Cu3 Mg3 Y1(0001) slab [P6$_{3}$/m], 4.4 Å film; DFT-LDA (remark: doubtful: it includes the strain energy of another functional's geometry); surface energy γ: 1.37 J m⁻²
Ba5 In4 Mg4(1 0 1) slab [C2/m], 9.4 Å film; PET-OMAD-S (machine-learned potential) (remark: doubtful: the cells may differ in a second way, such as a distortion that only some of them made, so their differences needn't come from the stated change); surface energy γ: 0.42 J m⁻²
MgZrRh [Pnma], (010) surface, 9.4 Å film; GGA-PBEsol; surface energy γ: 1.48 J m⁻²
Fe1 Na1 P1(1 0 1) slab [P4/nmm], 16.4 Å film; GGA-PBEsol; surface energy γ: 1.33 J m⁻²